Computed values

[DFT-PBEsol] tetragonal FeK₂GeTe₄ [I-42m, No. 121], Cu-for-Fe substitution (Cu_Fe), on 1 of 4 sublattice sites: computed gap between filled and empty levels = 0.000 eV
[DFT-PBEsol] Ti2PtAl3 [Cmmm], neutral Al vacancy (next to 4 Al, 4 Pt and 4 Ti), 36-atom cell: density of states within about 0.4 eV of the Fermi level = 0.674 states/eV per atom
[DFT (LDA)] PH4I [P4/nmm], sheet, 3 layers: ionization potential = 6.81 eV
[SOGGA] hexagonal TiAlSiN [P6₃mc, No. 186], (10-10) facet, t_film = 9.8 Å (remark: doubtful: a label or description may not fit the structure that was computed): work function = 3.74 eV
[N12] V4Co5 [I4/mmm] (remark: doubtful: it includes the strain energy of another functional's geometry): energy of formation = -0.14 eV per atom
[DFT-r2SCAN] NaLiNb2Se4 [P-3m1], (10-10) surface, 15.1 Å film: surface energy = 1.09 J/m²
[DFT-PBEsol] hexagonal InZr₄C₂S [P-6m2, No. 187]: elastic constant C33 = 265.6 GPa, elastic constant C44 = 104.7 GPa, Poisson's ratio (Hill average) = 0.217, longitudinal speed of sound in a polycrystal = 6.489 km/s, transverse speed of sound in a polycrystal = 3.900 km/s, elastic Debye temperature = 504.7 K
[DFT-r2SCAN] tetragonal VTaSi₂As₂ [P4mm, No. 99]: density of states within about 0.4 eV of the Fermi level = 0.251 states/eV per atom
[MACE-MPA-0+D3(BJ) (machine-learned potential)] tetragonal lithium copper aluminum selenide LiCuAl₂Se₄ [I-42m, No. 121], Ge-for-Al substitution (Ge_Al), on 1 of 8 sublattice sites: substitution energy = 2.04 eV
[DFT-r2SCAN] orthorhombic zirconium oxide Zr₂O [Pnnm, No. 58], (110) facet, t_film = 11.4 Å: density of states within about 0.2 eV of the Fermi level = 0.676 states/eV per atom
[GW (G₀W₀@HSE06)] Zr2GeSiO8 [P2/m]: computed band gap = 3.79 eV
[rMS-RPBEl] hexagonal intermetallic MoIr₃ [P6₃/mmc, No. 194]: density of states within about 0.4 eV of the Fermi level = 0.591 states/eV per atom
[DFT-r2SCAN] hexagonal intermetallic Sc₂Fe₃Al [P6₃/mmc, No. 194], Zr-for-Sc substitution (Zr_Sc), on 1 of 12 sublattice sites: substitution energy = -0.14 eV
[DFT-HSE06] orthorhombic intermetallic BaMg₂PtAg [Fmm2, No. 42]: volume = 25.0 Å³ per atom
[DFT (LDA)] monoclinic WNb₂S₄Se₂ [Cm, No. 8], sheet, 1-layer (remark: doubtful: it includes the strain energy of another functional's geometry): energy of formation = -0.99 eV per atom
[HSEsol] orthorhombic Fe₆Mn₃Si₂Ge [Immm, No. 71] (remark: doubtful: the cell isn't fully relaxed): net moment = 2.23 μB per atom
[r²SCAN+D3(BJ)] triclinic potassium indium phosphide KInP [P-1, No. 2]: volume = 28.5 Å³ per atom
[DFT-PBEsol] orthorhombic Ga₅NAs₄ [Imm2, No. 44]: transverse speed of sound in a polycrystal = 2.897 km/s, elastic Debye temperature = 353.3 K
[DFT-HSE06] La2RuFeSi4 [Amm2] (remark: doubtful: it includes the strain energy of another functional's geometry): energy of formation = -0.65 eV per atom
[SOGGA] rhombohedral intermetallic TiV₇ [R-3m, No. 166], neutral vanadium-on-Ti antisite, Ti-rich case, periodic cell with 32 atoms (remark: doubtful: it includes the strain energy of another functional's geometry): defect formation energy = -0.23 eV
[BEEF-vdW] trigonal intermetallic Co₇Ag₅Cu₂ [P3m1, No. 156], Au-for-Cu substitution (Au_Cu) (site 1 of 2), with 16.7% gold: density of states within about 0.4 eV of the Fermi level = 0.734 states/eV per atom, spin polarisation near the Fermi level = -60.96 %, net spin moment of the cell = 35 μB, largest spin moment on one atom = 1.753 μB
[DFT-PBEsol] hexagonal Mo₃TaC₂N₂ [P-6m2, No. 187], B-for-C substitution (B_C), on 1 of 8 sublattice sites: substitution energy = 0.31 eV
[SOGGA] tetragonal intermetallic NbIr₅Ga₄ [P4/mmm, No. 123], (110) facet, t_film = 8.3 Å (remark: doubtful): density of states within about 0.2 eV of the Fermi level = 0.604 states/eV per atom
[DFT-r2SCAN] tetragonal In₂AgAsSe₂ [I-4m2, No. 119], (100) facet, t_film = 6.4 Å: computed band gap = 0.00 eV